Simulation summary

With SOGGA, we obtain for ZnRhTe (F-43m) a wavenumber of the lowest-lying optical phonon at the Brillouin zone centre (negative if imaginary) of 146.4 cm^-1. With PET-OMAD-S (machine-learned potential), we obtain for La<sub>4</sub>RhAg<sub>2</sub>In (R-3m) a wavenumber of the lowest-lying optical phonon at the Brillouin zone centre (negative if imaginary) of 39.41 cm^-1. Calculations on La<sub>5</sub>Ga<sub>3</sub> (P6<sub>3</sub>/mcm) with PET-OMAD-S (machine-learned potential) yield a wavenumber of the lowest-lying optical phonon at the Brillouin zone centre (negative if imaginary) of -77.45 cm^-1. Calculations on sodium hydroselenide (NaHSe) (P4/nmm) with rev-vdW-DF2 (remark: doubtful: two programs disagree under rev-vdW-DF2) yield a wavenumber of the lowest-lying optical phonon at the Brillouin zone centre (negative if imaginary) of -57.86 cm^-1. With HSE06, we obtain for Ta<sub>3</sub>Pd (Cmmm) a wavenumber of the lowest-lying optical phonon at the Brillouin zone centre (negative if imaginary) of 54.60 cm^-1. Calculations on MgGeIn<sub>2</sub>Sb<sub>2</sub>O<sub>8</sub> (Cm) with SevenNet-0 (machine-learned potential) (remark: doubtful: it relaxed to a cell whose proportions differ from the given one's by over 8%) yield a wavenumber of the lowest-lying optical phonon at the Brillouin zone centre (negative if imaginary) of 56.46 cm^-1. Calculations on GeHfO<sub>3</sub> (R3m) with LDA yield a wavenumber of the lowest-lying optical phonon at the Brillouin zone centre (negative if imaginary) of 164.8 cm^-1. With r2SCAN, we obtain for MgIrNiGa (F-43m) a wavenumber of the lowest-lying optical phonon at the Brillouin zone centre (negative if imaginary) of 156.9 cm^-1.